Simulation summary

We ran RPBE//r2SCAN+rVV10 on the reaction H2O(g) → O(surface) + H2(g) on bare Au(111) following oxygen adsorption, 6.9 × 10¹⁴ cm⁻² O added (0.87 nm² cell) (remark: r2SCAN+rVV10 missed its lab check; a rebuilt layer, which a real surface needn't reach) and found that its mean ΔE_rxn from zero up to this coverage is 2.61 eV.
When the reaction HF(g) → HF(surface, split or whole) on NH2/NH3-terminated GaN(0001) (3:1, one ligand on every top Ga) after HF adsorption at 5.7 nm⁻² (1.05 nm² cell) is calculated with (RPA+rSE)@PBEsol//r2SCAN+rVV10 (remark: not checked against measurements; the polar slab has an unscreened field), the mean ΔE_rxn from zero up to this coverage is -1.44 eV.
When the reaction O(g) → O(surface) on O/Cl:Ge(100)-(2×1) (one Cl on every dimer atom, 0.8 O nm⁻²) (1.28 nm² cell) is calculated with HSE06//r2SCAN+rVV10 (remark: r2SCAN+rVV10 missed its lab check on metals; a rebuilt layer, which a real surface needn't reach), the mean ΔE_rxn from zero up to this coverage is -5.04 eV.
When the reaction HCl(g) → Cl(surface) + 1/2 H2(g) on Cl/4H-SiC(11-20) at 1.9 Cl per nm², starting from the bare surface (1.07 nm² cell) is calculated with RPBE//r2SCAN+rVV10 (remark: r2SCAN+rVV10 missed its lab check on metals), the mean ΔE_rxn from zero up to this coverage is -0.93 eV.
We ran rev-vdW-DF2//r2SCAN+rVV10 on the reaction NH3(g) → N(surface) + 3/2 H2(g) on bare Rh(100) following nitrogen adsorption, 10.5 × 10¹⁴ cm⁻² N added (1.15 nm² cell) (remark: r2SCAN+rVV10 missed its lab check; a rebuilt layer, which a real surface needn't reach; r2SCAN+rVV10's magnetism here may be an artefact) and found that its mean ΔE_rxn from zero up to this coverage is 0.77 eV.